| formula | space group | system | method | result | measured |
|---|---|---|---|---|---|
| Li2Sr3Sn5 | P4/mbm | - | r²SCAN | volume 28 A^3/atom | - |
| Na2Ca2(CO3)3 | Amm2 | - | DD-r²SCANH | difference between the lowest direct and fundamental band gaps (E_dir − Eg) in DD-r2SCANH 0.00 eV | - |
| Ir2ZrIn | I4/mmm | - | r²SCAN | rigidity modulus 97 GPa; Young's modulus 252 GPa | - |
| Y2Pd3Ga4 | Pbcn | (110)-oriented surface, slab: large | the study of adsorption in BEEF-vdW (on RPBE's structures) | Bayesian error estimate σ for the adsorption energy of oxygen (BEEF-vdW) 0.39 eV; BEEF-vdW ensemble spread in ΔE_ads(CO) 0.31 eV; standard deviation of E_ads(O) − E_ads(CO) over the BEEF-vdW ensemble 0.34 eV | - |
| Hf7Re(P2O7)8 | P1 | - | r²SCAN | incompressibility 27 GPa | - |
| Ga2Se3 | P-3m1 | - | r²SCAN+rVV10 | theoretical bandgap energy 0.0 eV | Ga2Se3 (phase not stated): band gap = 1.9 eV |
| La3In5O12 | Ia-3d | - | r²SCAN | volumetric mass density 6.58 g/cm³; energy above the lowest-energy combination of other phases 46 meV atom⁻¹; E_coh per atom 5.41 eV atom⁻¹ | - |
| CuMg5O6 | C2/m | (10-1)-oriented surface | r²SCAN | surface energy σ 0.9 J m-2 | - |